{"formula": "gaseous SrF2", "case": "name: strontium difluoride", "xc": "ωB97M-V//ωB97X-D3(BJ)", "Sr 5s AO contribution to the excess-electron MO (optimized anion) [%]": 62, "fraction of the relaxed anion's excess-electron orbital outside the occupied free-atom shells [%]": 36, "rms radius of the added electron's orbital at the anion equilibrium geometry [Å]": 3.3}